DFT results

Formula; Method; Remark; Energy of the substitutional Hf above the most stable state of Hf there [eV]; Energy of the pair of substitutional Hf and a vacancy on Rh sites above the most stable state of Hf there [eV]
diffusion of Hf along the Σ11 (113)[1-10] symmetric tilt GB in fcc Rh; r²SCAN; this method missed its lab check; 0.00; 0.98